DFT results

Compound & Symmetry & System & Method & Remark & Result \\
\hline
MoHf5N6 & P-62m, hexagonal & - & PET-OMat-S (machine-learned potential) & without LO-TO splitting & highest zone-center phonon 641 cm-1 \\
Ga2In2Ca & I4/mmm, tetragonal & In_Ga^× center, 25 atoms per supercell & r²SCAN & - & density of states within about 0.4 eV of the Fermi level 0.259 states/eV per atom \\